{"compound": "NaCuMnSe2", "space_group": "Cm, No. 8", "system": "+1.6% (001) biaxial strain", "method": "MACE-MPA-0 (machine-learned potential)", "energy relative to the unstrained structure [meV per atom]": 2.658, "average in-plane stress (tensile positive) [GPa]": 1.214}
{"compound": "Ga2Al5P7", "space_group": "R3m, No. 160", "system": "-1% strain applied along the [11-20] axis", "method": "SevenNet-l3i5+D3(BJ) (machine-learned potential)", "energy relative to the unstrained structure [meV per atom]": 0.709, "σ (uniaxial, tension positive) [GPa]": -1.145}
{"compound": "CaY2ZrO6", "space_group": "R3, No. 146", "system": "under +4.5% shear between [0001] and [11-20]", "method": "SevenNet-0+D3(BJ) (machine-learned potential)", "energy relative to the unstrained structure [meV per atom]": 5.119, "stress in shear [GPa]": 2.569}
{"compound": "BaSnZrTiO6", "space_group": "P4mm, No. 99", "system": "(001) in-plane biaxial strain of -2.25%, no out-of-plane cell relaxation", "method": "MACE-MPA-0 (machine-learned potential)", "energy relative to the unstrained structure [meV per atom]": 13.74, "average in-plane stress (tensile positive) [GPa]": -7.037}
{"compound": "HfGa2-type TiAl2", "system": "-1.6% (100) biaxial strain", "method": "MACE-MPA-0 (machine-learned potential)", "energy relative to the unstrained structure [meV per atom]": 5.097, "average in-plane stress (tensile positive) [GPa]": -3.316}
{"compound": "Pt7Pb", "space_group": "Fm-3m, No. 225", "system": "-1% (110) biaxial strain", "method": "SevenNet-0 (machine-learned potential)", "energy relative to the unstrained structure [meV per atom]": 1.553, "average in-plane stress (tensile positive) [GPa]": -1.496}
{"compound": "Ag3NO3Se", "space_group": "R3c, No. 161", "system": "+1.5% strain along [1-100], no Poisson relaxation", "method": "DFT (PBEsol)", "energy relative to the unstrained structure [meV per atom]": 0.533, "σ (uniaxial, tension positive) [GPa]": 1.072}
{"compound": "Mg2C", "space_group": "Fm-3m, No. 225", "system": "-1% strain applied along the [111] axis", "method": "PBEsol+D3(BJ)", "energy relative to the unstrained structure [meV per atom]": 0.704, "σ (uniaxial, tension positive) [GPa]": -1.697}